Compound	Space group	Case	Functional	Remark	Result
single palladium adatom at a close-packed step of Rh(100)	-	-	transition-state theory on RPBE with PBEsol's prefactor	the same calculation in r2SCAN+rVV10 missed its lab check on barriers	per-path rate constant for hopping along the foot of the step at 25 °C 160000 s⁻¹; per-path rate constant for hopping along the foot of the step at 100 °C 4.9e+06 s⁻¹; per-path rate constant for hopping along the foot of the step at 250 °C 2.4e+08 s⁻¹; per-path rate constant for hopping along the foot of the step at 400 °C 2.1e+09 s⁻¹
amorphous In-Ga-Zn oxide (In:Ga:Zn = 3:2:1)	-	Ga atom (bonded to 4 O; 3.58 Å from the defect) at interstitial H (charge +1; as a hydroxyl; nearest metals Zn at 2.4 Å, In at 2.6 Å, Zn at 2.8 Å, Ga at 3.2 Å and Ga at 3.4 Å)	HSE06 on r2SCAN geometries	such values missed their lab check; a learned potential made the glass	C_Q(⁷¹Ga) 22.7 MHz
(100) surface of Si₀.₅Ge₀.₅ with each dimer capped by OH at silicon and H at germanium, the groups alternating sides along the row	-	C atom (in C2H4; bonded to 2 H and C, and to Si of the surface) of reacted C2H4 (inserted into a surface Ge-Si bond), surface coverage 0.82 nm⁻²	PBEsol ΔSCF on r2SCAN+rVV10 geometries	not checked against measurements; one random arrangement of the alloy; other products may be lower	C 1s binding energy shift relative to C bonded to 2 H and C in gas-phase C₂H₄ -2.44 eV
V_O with 2 added H near the a-Al₂O₃/a-SiO₂ interface	-	0.5 Å into the a-SiO₂ from interface 1	HISS	one site in one model; a metastable level in HSE06; the passivant doesn't stay bonded at the defect; a nearby site is lower; a lower state of another sort isn't counted; includes a wider rearrangement of the stack; the same calculation in HSE06 missed its lab check	(+2/+1) charge transition level above the a-Al₂O₃ VBM 5.35 eV
a-HfO₂ (6.7 F/nm²)	-	surface Hf atom (bonded to 7 O, and to Cl of the adsorbate; 3.8 Å below the adsorbate-free surface's top heavy atom) beside intact adsorbed BCl3, surface coverage 0.84 nm⁻²	r2SCAN on r2SCAN+rVV10 geometries	one small patch, and a learned potential made the glass; the surface is metastable, as it has a lower form	net Bader charge of the hafnium atom in the ground state 2.65 e; Bader charge of Hf with the core hole (hole charge included) 2.76 e
the aqueous cleavage of the Si-O bond of Si(OH)F2-OSiH3 (a cluster model of SiO2) by H3PO4 with H3O⁺	-	3 further explicit waters, etchant at 1 mol/L, its parts already together, associative path	PBE0-D3(BJ)/SMD//B3LYP-D4	this method missed its lab check	Gibbs free energy of activation ΔG‡ at 25 °C for the greatest climb from the reactants or any previously reached minimum 63.5 kJ/mol; common logarithm of the transition-state theory (TST) rate per bond per second with 1 molar pre-associated etchant at 25 °C 1.7
GaN	-	Al replacing Ga, charge 0, C3v symmetry, atom: the defect's Al, with 4 N as neighbours	DFT-r2SCAN	-	highest single-atom vibrational wavenumber with all other atoms frozen 468 cm^-1; Einstein wavenumber along the intermediate principal axis (all other atoms fixed) 467 cm^-1; ν̃_E (softest axis, all other atoms fixed) 453 cm^-1
initially clean Pd(111) after adsorption of 5.1 F atoms per nm²	-	0.79 nm² surface cell	r2SCAN+rVV10	its electronic state is in doubt; r2SCAN+rVV10's magnetism here may be an artefact	back-bond scission count per cell 0
tmm adsorbed on Al/Ru-terminated RuAl(110)	-	tmm: trimethylenemethane	rev-vdW-DF2	this method missed its lab check	ΔE_form (ref. CH₄(g) and H₂(g)) 2.73 eV
Si	-	pair made of Te at a substitutional site and Ga at a substitutional site, charge 0, spin 1/2, about C3v symmetry, nucleus: Si with 4 Si at 2.35 to 2.36 Å, 5.77 Å from the atom with the most spin, mean of 3 alike	DFT-HSE06	the cell is far too small for this state; sensitive to the k-mesh	Voronoi spin population of the atom 0.004 electrons; site-projected net spin of s character (PAW sphere) 0.002 electrons
gallium zinc oxide (amorphous, 1 Ga per 5 Zn)	-	Zn atom (neighbours O at 1.93, 1.95, 1.97 and 2.07 Å; nearest metal Zn at 2.71 Å; 3.67 Å from the defect) at an O vacancy holding one H (charge 0; as H on metal; the missing O was bonded to 4 Zn; nearest metals Zn at 1.8 Å, Zn at 1.9 Å, Zn at 2.1 Å, Zn at 2.4 Å and Zn at 3.6 Å)	DFT-r2SCAN	not checked against measurements; a learned potential made the glass; the isotropic part lacks core polarization; this form is never the stable one in HSE06	⁶⁷Zn isotropic hyperfine parameter A_iso 13.9 MHz; ⁶⁷Zn HFC tensor principal value of least magnitude 13.4 MHz; principal value of A(⁶⁷Zn) with the second-largest magnitude 13.6 MHz; principal value of A(⁶⁷Zn) with the largest magnitude 14.6 MHz
NV₂	P3̄1m	vacancy-mediated Zn diffusion, replacing vanadium, with a vanadium-site vacancy as its partner	PBEsol on r2SCAN geometries	not checked against measurements; a structure wasn't relaxed in its final electronic state	solute–vacancy binding energy (positive = attractive) 0.19 eV
amorphous In-Zn oxide (In:Zn = 1:1)	-	In atom (with a share of the trapped electrons; neighbours O at 2.16, 2.18, 2.23, 2.24 and 2.25 Å; nearest metal Zn at 2.92 Å; 1.94 Å from the defect) at an O vacancy with one H 3.4 Å away (charge -1; as H on metal; the missing O was bonded to 3 In and 1 Zn; the metals nearest to the vacant site are Zn at 1.6 Å, In at 1.9 Å, In at 1.9 Å, In at 2.8 Å and In at 3.4 Å)	DFT-r2SCAN	not checked against measurements; a learned potential made the glass; it may ionize in a larger cell; metals trap two of the electrons, and in HSE06 such forms are almost never as stable as charge +1; without the cell's charged background, about 0.2 eV higher per unit of positive charge; with the core hole its sign may differ	initial-state contribution to the In 1s binding energy shift from the average over In atoms in the defect-free film 0.01 eV; initial-state chemical shift of the In 1s XPS binding energy from the same atom's defect-free value 0.39 eV
indium zinc oxide (amorphous, 1 In per 3 Zn)	-	Zn atom (bonded to 4 O; 2.86 Å from the defect) at interstitial H (charge +1; as a hydroxyl; nearest metals Zn at 2.3 Å, Zn at 2.4 Å, In at 2.7 Å, Zn at 2.9 Å and Zn at 3.2 Å)	LAK on r2SCAN geometries	such values missed their lab check; a learned potential made the glass; includes a lasting rearrangement of the glass	⁶⁷Zn C_Q 11.6 MHz
gaseous GaMe2(OAc)	-	name: (acetato)dimethylgallium	binary-encounter-Bethe (BEB) theory on G0W0 levels//ωB97X-D3(BJ)	not checked against measurements	electron collisional ionisation rate coefficient in a Maxwellian plasma with kT_e = 2 eV 2.7e-16 m³/s; electron collisional ionisation rate coefficient in a Maxwellian plasma with kT_e = 3 eV 2.5e-15 m³/s; electron collisional ionisation rate coefficient in a Maxwellian plasma with kT_e = 5 eV 1.9e-14 m³/s; electron collisional ionisation rate coefficient in a Maxwellian plasma with kT_e = 10 eV 1.1e-13 m³/s
Al vacancy near the interface of SiO₂ on the polar faces of Al₀.₂₅Ga₀.₇₅N	-	IF 1, metal-face (0001) Al₀.₂₅Ga₀.₇₅N against SiO₂, depth 5.8 Å in Al₀.₂₅Ga₀.₇₅N, NN: 4 N	TASK	one site in one model; not converged with the cell's size; the same calculation in HSE06 missed its lab check	effective correlation energy U_eff at charge state -1 0.05 eV
amorphous 2:3:1 indium-gallium-zinc oxide	-	O atom (bonded to 1 In and 3 Ga; 3.00 Å from the defect) at an O vacancy with one H 5.5 Å away (charge +1; as H on metal; the missing O was bonded to 1 In and 2 Ga; the metals nearest to the vacant site are Ga at 1.8 Å, Ga at 2.1 Å, In at 2.3 Å, Ga at 2.8 Å and Ga at 3.3 Å)	HSE06 on r2SCAN geometries	such values missed their lab check; a learned potential made the glass	C_Q (e²qQ/h) of ¹⁷O 2.65 MHz
dissociation of adsorbed Ru(cyclo[CH₂CHCHCHCHCH])(C₆H₆) into Ru(C₆H₆)* and cyclo[CH₂CHCHCHCHCH]* on Ru(101̄5)	-	-	harmonic transition-state theory on rev-vdW-DF2	this method missed its lab check on barriers; an adsorbate's ring lies on the surface, and has nearly left its metal	decadic logarithm of the forward rate coefficient in s⁻¹ at 200 °C 7.7; decadic logarithm of the forward rate coefficient in s⁻¹ at 300 °C 8.7; decadic logarithm of the forward rate coefficient in s⁻¹ at 400 °C 9.4
a Si dangling bond (backed by two C and one N) near the interface of nitrided SiO2 on 4H-SiC(11-20)	-	0.6 Å into the 4H-SiC from interface 1, total charge 0, reaction: Si• + H2O → Si-OH + H	r2SCAN+rVV10	one path at one site in one model; the bonds that change differ from those named; the reactants have a lower arrangement; not checked against measurements	ΔE‡ (forward) 0.71 eV; total-energy change from initial to final state -0.16 eV
amorphous 10:1:1 indium-gallium-zinc oxide	-	O atom (bonded to 3 In; 3.15 Å from the defect) at an O vacancy (charge +2; the missing O was bonded to 3 In and 1 Ga; nearest metals Ga at 2.0 Å, In at 2.3 Å, In at 2.4 Å, In at 2.9 Å and In at 3.5 Å)	DFT-r2SCAN	not checked against measurements; a learned potential made the glass; includes a lasting rearrangement of the glass; without the cell's charged background, about 0.2 eV higher per unit of positive charge; with the core hole its sign may differ	initial-state contribution to the O 1s binding energy shift from the average over O atoms in the defect-free film -0.07 eV; initial-state chemical shift of the O 1s XPS binding energy from the same atom's defect-free value -0.15 eV
rutile O₂Sn	-	Si replacing O	G0W0 from r2SCAN + r2SCAN relaxation energies	an unsure finite-size correction; a charge may not be stable; the host's gap may be too narrow; the carriers probably lie mostly on the host's atoms; not converged with the cell's size; not checked against measurements	(5+/4+) charge transition level above the VBM 1.09 eV
β-N₄Si₃	P6₃/m	pair made of O replacing N and Hf replacing Si, charge 0, spin 1/2, on the N site with 3 Si at a mean 1.73 Å, about Cs symmetry, nucleus: Si with 1 O at 1.70 Å and 3 N at 1.70 to 1.75 Å, 2.96 Å from the atom with the most spin	r2SCAN on HSE06 geometries	this charge is never the stable one; the isotropic part lacks core polarization	Si-29 contact hyperfine constant -12.5 MHz; axial component b of the ²⁹Si hyperfine tensor (A∥ = a + 2b) -0.71 MHz
Ge (Fd-3m) substitutionally doped with 1.4×10²¹ cm⁻³ V (3.12 at.%)	-	neutral dopants in a periodic supercell, undoped r2SCAN lattice parameters, without SOC, CBM taken at L	LAK on r2SCAN geometries	the same calculation in HSE06 missed its lab check	optical bandgap increase with E_F lowered rigidly in the undoped host bands to give the same hole count 0.877 eV; hole optical mass from rigid-band filling of the pure host to the same carrier concentration 0.327 m_0; unscreened plasma energy of the undoped host in the rigid-band approximation at the same hole concentration 2.40 eV
Si–O bond cleavage in Si(OH)₃-OAl(OH)₂(H₂O) (aluminum silicate cluster model) by H₃PO₄ in aqueous solution	-	3 added explicit waters, c(etchant) = 1 mol/L, along the associative path	ωB97M-V/C-PCM//B3LYP-D4	this method missed its lab check; includes the metal's uptake of water; the metal may hold too few waters; forms with a further bridge, which can be much lower, were left out	ΔG of the reactant complex vs. separated reactants (25 °C) -12.9 kJ/mol; free energy of TS1 (Si–O formation with H transfer) relative to the isolated reactants at 25 °C 28.1 kJ/mol; free energy ΔG of the reaction intermediate referenced to infinitely separated reactants (adduct, 25 °C) 14.9 kJ/mol; ΔG_TS2 relative to the free reactants (Si-O breaking, T = 25 °C) 35.9 kJ/mol